crystal  space group  case  method  remark  result
ordered Ge₀.₂Si₀.₈  C2, monoclinic  neutral vacant germanium site, 30-atom cell, Ge-rich  r2SCAN meta-GGA  doubtful: it includes the strain energy of another functional's geometry  E_form 4.2 eV
Zn2GeP2Cl2  C2  sheet, 1 layer  PBE+D3(BJ)  -  energy of cleavage 0.4 J m⁻²
OsGa3  P42/mnm  (001) surface, 13.5 Å film  vdW-DF2  -  E_vac − EF 4.7 eV
PtCuAl4  R-3m  neutral Al vacancy (4-fold site), 24-atom cell  DFT (PBEsol)  -  density of electronic states g(E) within roughly 0.4 eV on either side of the Fermi level 0.332 states/eV per atom